First-principles data

When MoPd₃ (space group I4/mmm) is calculated with r2SCAN, the elastic Debye temperature is 386.5 K.
When Rh4As4Te3S (space group Cm) is calculated with PBEsol, the elastic Debye temperature is 359.6 K.
When La₂O₆SrTi (space group R3̄) is calculated with PBEsol, the elastic Debye temperature is 390.5 K.
When Si₄Sn (space group C2/m) is calculated with PBEsol, the elastic Debye temperature is 448.0 K.
We ran PET-MAD-S 1.6 (machine-learned potential) on B4N2PAs (space group Pmm2) and found that its elastic Debye temperature is 1002 K.
We ran PBEsol on Br₂KLi₄N (space group R3̄m) and found that its elastic Debye temperature is 313.7 K.
We ran MACE-MPA-0 (machine-learned potential) on Ca₃P₄Zn₂ (space group C2/m) and found that its elastic Debye temperature is 396.2 K.
We ran PET-OMAD-S (machine-learned potential) on AlTi (space group Pnma) and found that its elastic Debye temperature is 547.3 K.
We ran PET-OMAD-S+D3(BJ) (machine-learned potential) on Al₄As₃Ga₂P₃ (space group Pmm2) and found that its elastic Debye temperature is 390.5 K.
When LiS₂Y (space group P3̄m1) is calculated with PBEsol, the elastic Debye temperature is 355.8 K.
When GaKTe₂ (space group I4/mcm) is calculated with PBEsol, the elastic Debye temperature is 170.0 K.
When BiLuO₆Ra₂ (space group Fm3̄m) is calculated with PBEsol, the elastic Debye temperature is 373.9 K.
We ran r2SCAN on O₄PbSi (space group C222₁) and found that its elastic Debye temperature is 202.4 K.
We ran r2SCAN on ScYZn₄ (space group C2/m) and found that its elastic Debye temperature is 314.0 K.
When AlMg₂Pd₂ (space group Immm) is calculated with HSE06, the elastic Debye temperature is 301.9 K.
We ran PBEsol on Al₂CuW (space group I4/mmm) and found that its elastic Debye temperature is 375.9 K.